Task: estimate the DFT (r2SCAN) result for Cs2AgZn(SCN)5 (Pmn2_1).
Answer: 2p orbital population per C atom (occupied states) 2.1, carbon 2p band centre (filled states only, valence band top at zero) -4.70 eV, 2p orbital population per N atom (occupied states) 3.9, nitrogen 2p band centre (filled states only, valence band top at zero) -4.26 eV, 3p orbital population per S atom (occupied states) 4.3 and sulfur 3p band centre (filled states only, valence band top at zero) -2.69 eV

Q: What does DFT (r2SCAN) give for La4IrPtAg2 (P2/m)?
A: The 5d orbital population per Pt atom (occupied states) is 8.9, the Pt 5d-band center vs. E_F (occupied states) is -3.85 eV, the 4d orbital population per Ag atom (occupied states) is 9.8 and the Ag 4d-band center vs. E_F (occupied states) is -5.29 eV.

Task: estimate the DFT (r2SCAN) result for ordered ZrAs0.75P0.25 (P-3m1).
Answer: 3p orbital population per P atom (occupied states) 3.7 and P 3p-band center vs. E_F (occupied states) -4.19 eV

Q: What does r2SCAN+U give for CeB2O4F (Pbca)?
A: The 2p orbital population per O atom (occupied states) is 4.9, the oxygen 2p band centre (filled states only, valence band top at zero) is -5.55 eV, the 2p orbital population per F atom (occupied states) is 5.5 and the fluorine 2p band centre (filled states only, valence band top at zero) is -5.30 eV.